DFT results

BaPt₂Ge (Pnma) / r2SCAN / absorptive part of the interband relative permittivity at 3 eV: 12 / absorptive part of the interband relative permittivity at 5 eV: 5.5
BaAg2Te2Se6 (P-1) / r2SCAN+rVV10 / volume: 27.2 Å³ per atom
AmZrO3 (Pnma) / r2SCAN / energy separation to the next valence band of the same spin: 0.00 eV
GaNbS₂ (P6̄m2) / r2SCAN / absorptive part of the interband relative permittivity at 0.5 eV: 0.53 / absorptive part of the interband relative permittivity at 0.75 eV: 5.7 / absorptive part of the interband relative permittivity at 1 eV: 11 / absorptive part of the interband relative permittivity at 1.25 eV: 7.4 / absorptive part of the interband relative permittivity at 1.5 eV: 6.2 / absorptive part of the interband relative permittivity at 2 eV: 15
Sr₂Ni₃CuAs₄ (P4̄m2) / r2SCAN / σ_abs/V for a small spherical nanoparticle in water at λ = 400–700 nm: 24 μm²/μm³ / σ_abs/V for a small spherical nanoparticle in water at λ = 700–1350 nm: 7.7 μm²/μm³
SrCa₆Rh (C2/c) / r2SCAN / bulk modulus B0: 17 GPa
C₂₂H₃₈N₂O₆S₂ (P1̄) / r2SCAN+rVV10 shifted to the HSE06 gap / index of refraction at 589 nm along a principal axis tilted 33° from b: 1.57 / real part of the refractive index at 589 nm with the electric field 34° off the a axis: 1.76 / real part of the refractive index at 589 nm with the electric field 56° off the a axis: 1.81
Ba3LaSb2O9 (P-3m1) / r2SCAN / 11 component of the elastic stiffness tensor in Voigt notation: 212 GPa / 12 component of the elastic stiffness tensor in Voigt notation: 85.5 GPa / 13 component of the elastic stiffness tensor in Voigt notation: 85.8 GPa / 33 component of the elastic stiffness tensor in Voigt notation: 161 GPa / 44 component of the elastic stiffness tensor in Voigt notation: 75.3 GPa / 14 component of the elastic stiffness tensor in Voigt notation: -16.6 GPa
ScZrTi₂N₄ (P2/m) / r2SCAN / formation energy from the elements: -1.98 eV/atom
Nb₂MoIr (P4/mmm) / r2SCAN / σ_abs/V for a small spherical nanoparticle in water at λ = 400–700 nm: 10 μm²/μm³ / σ_abs/V for a small spherical nanoparticle in water at λ = 700–1350 nm: 2.6 μm²/μm³
GdCu₂Si₂ (I4/mmm) / r2SCAN / Gd-5d N(EF) per eV per Gd atom: 0.36 / Gd-4f N(EF) per eV per Gd atom: 0.038 / Cu-3d N(EF) per eV per Cu atom: 0.083 / Si-3p N(EF) per eV per Si atom: 0.23
Ca₂CoPdO₅ (Cmc2₁) / r2SCAN+U / effective mass of electrons along the crystallographic a axis: 0.49 m_e / effective mass of electrons along the crystallographic c axis: 0.72 m_e
AgPuH₂Br₈ (P1̄) / r2SCAN+rVV10 shifted to the HSE06 gap / calculated absorption edge offset above Eg: 0.23 eV / E_onset (direct absorption, α = 10/μm): 1.32 eV / 589 nm absorption coefficient due to k-conserving transitions: 6.6 per μm / ideal solar conversion efficiency of a 0.5 micron thick PV cell without phonon-assisted absorption: 22.7 %
Ca₄AsI₅ (C2/m) / r2SCAN+rVV10 / Bader volume averaged over Ca sites: 14.6 Å^3 / Bader volume averaged over As sites: 43.3 Å^3 / Bader volume averaged over I sites: 50.7 Å^3
Mg₂MnVO₆ (P1) / r2SCAN+U / volume: 9.9 Å³ per atom
NpP₂O₆F₂ (C2/m) / r2SCAN+rVV10 / E above hull: 0.0 meV per atom / cohesive energy of the solid: 5.73 eV/atom / ρ_calc: 4.76 g/cc / ΔHf (incl. SOC): -2.922 eV/atom